Task: estimate the r2SCAN meta-GGA result for C4N4PdZn [I-4m2] (remark: without LO-TO splitting).
Answer: highest-frequency Γ mode without LO–TO splitting 2276 cm⁻¹